compound & case & theory & remark & ⁹¹Zr hyperfine interaction tensor eigenvalue closest to zero [MHz] & A(⁹¹Zr) principal value (middle in magnitude) [MHz] & largest-magnitude principal value of the ⁹¹Zr hyperfine tensor [MHz] \\
\hline
baddeleyite (ZrO2) & Ge(Zr)-Hf(Zr), charge -1, spin 1/2, about C1 symmetry, nucleus: Zr with 7 O at 2.04 to 2.28 Å, 3.65 Å from the atom with the most spin & DFT-HSE06 & this charge is never the stable one; the isotropic part is numerically unsure by about 3 MHz; the isotropic part lacks core polarization & -5.35 & -5.97 & -9.96 \\